Calculated properties

Nb3Mo4 intermetallic [R-3, #148], W_Nb, substituted fraction x = 1/12 by GGA-PBEsol → substitution energy 0.1 eV
HHgOF [P212121, #19], S_O, substituted fraction x = 1/8 by r²SCAN+rVV10 → substitution energy 1.1 eV
HfZrTaS6 (hafnium zirconium tantalum sulfide), P_S (next to 1 Hf and 2 Zr) in a sheet, substituted fraction x = 1/18 by PET-OMat-S (machine-learned potential) → substitution energy 1.9 eV
Mn5Si3-type Y5Si3, Cr_Y (15-fold site), substituted fraction x = 1/20 by HSE (remark: doubtful: it includes the strain energy of another functional's geometry) → substitution energy 1.9 eV
Y6Bi2Sb3Te [P-1, #2], W_Sb (site 1 of 2), substituted fraction x = 1/9 by r²SCAN+SOC (remark: doubtful: it includes the strain energy of another functional's geometry) → substitution energy 7.2 eV
HfSi2 (hafnium disilicide) [C2/c, #15], Pd_Si (next to 4 Hf and 4 Si), substituted fraction x = 1/20 by PET-OMat-S (machine-learned potential) → substitution energy -0.3 eV
Sr2CaAg2Al7 intermetallic [C2/m, #12], Cd_Al (6-fold site), substituted fraction x = 1/21 by HSE → substitution energy 0.2 eV
ZrTiPd2Cu2In2 [P-4m2, #115], Sc_Zr, substituted fraction x = 1/4 by N12 → substitution energy -0.2 eV
GeSe2 [I-42d], S substituting for Se, 1 in 32 by r²SCAN+rVV10 → substitution energy -0.2 eV
Cd5ZnS4Se2 [Pmm2], In substituting for Cd (next to 2 S and 2 Se), 1 in 20 by r²SCAN+SOC (remark: doubtful: it includes the strain energy of another functional's geometry) → substitution energy 1.0 eV
Fe2Pd9Bi intermetallic [P4/mmm, #123], Pt_Pd (site 2 of 4), substituted fraction x = 1/18 by r²SCAN (remark: doubtful: it includes the strain energy of another functional's geometry) → substitution energy -0.2 eV
CaIrO3 (calcium iridate) [Cmcm, #63], Fe_Ir, substituted fraction x = 1/6 by GGA-PBEsol → substitution energy -1.1 eV
Cr3Si-type Ti3Pt, Au_Pt, substituted fraction x = 1/8 by HSE → substitution energy 1.3 eV
1T-vanadium disulfide, C_S, substituted fraction x = 1/18 by PET-OMat-S (machine-learned potential) (remark: doubtful: it includes the strain energy of another functional's geometry) → substitution energy 2.9 eV
hexagonal ordered Cs2.5K0.5Bi [P-6m2, no. 187], Rb dopant on a K site, 1 in 4 by r²SCAN → substitution energy 0.0 eV
ZrSn2Se6 (zirconium tin selenide) [P-3m1, #164], P_Se (site 3 of 3), substituted fraction x = 1/24 by r²SCAN+D3(BJ) → substitution energy 2.1 eV
tetragonal scheelite bismuth vanadate [I41/a, #88], Ni_V, substituted fraction x = 1/4 by GGA-PBEsol → substitution energy 8.6 eV
Y2PtPd3In2 intermetallic [P3m1, #156], Cd_In (next to 6 Pd), substituted fraction x = 1/8 by r²SCAN → substitution energy 0.5 eV
ε-titanium monoxide, La_Ti (6-fold site), substituted fraction x = 1/18 by HSE (remark: doubtful: it includes the strain energy of another functional's geometry) → substitution energy 2.9 eV
Lu2Si2O7 (lutetium pyrosilicate) [C2/m, #12], H_O (site 3 of 3), substituted fraction x = 1/28 by GGA-PBEsol → substitution energy 6.6 eV
TiS [P-6m2], W substituting for Ti, 1 in 18 by GGA-PBEsol → substitution energy 2.7 eV
BaY2O4 (barium yttrium oxide) [Cmcm, #63], La_Ba, substituted fraction x = 1/4 by r²SCAN → substitution energy -0.1 eV
Cu4TeSe5 [Pmmn, #59], P_Se (next to 4 Cu), substituted fraction x = 1/20 by WC (remark: doubtful: it includes the strain energy of another functional's geometry) → substitution energy 0.5 eV
zinc blende cadmium telluride, Pt_Cd, substituted fraction x = 1/16 by r²SCAN (remark: doubtful) → substitution energy 2.2 eV